Computed values

LaAm4N5 in I4/m was studied in DFT-r2SCAN, where its magnetization equals 1.73 T and its spin polarization P at the Fermi energy equals 100 %.